First-principles data

At the hybrid DFT (HSE06) level, orthorhombic Cr$_2$O$_3$ (chromium sesquioxide) (Immm, orthorhombic) (magnetic ordering: 120° spiral) shows a largest local spin magnetic moment μ$_{spin}$ of 2.418 μ_B and a ΔE relative to the FM-initialised state of -26.37 meV per Cr atom. Measurements on Cr2O3 (corundum, R-3c) find an ordered moment of 2.76 μB (for Cr). At the PET-OMat-S (machine-learned potential) level, tetragonal GaCuNi$_2$ (P4/mmm, tetragonal) (in the unit cell of Ni$_2$CuSn) shows a second-order elastic constant C$_{44}$ of 57.12 GPa, a ν$_{VRH}$ of 0.260, a longitudinal wave velocity of the polycrystalline aggregate of 4.290 km/s, a shear sound speed (polycrystalline) of 2.444 km/s and an elastic-constant Debye temperature T$_D$ of 341.1 K. According to HSE06+D3(BJ), monoclinic TiWS$_4$ (Cm, monoclinic) has a calculated bandgap energy of 0.0 eV. According to HSE03+SOC, trigonal Co$_2$RuW$_2$Si$_4$ (P3m1, trigonal) has a calculated bandgap energy of 0.3 eV.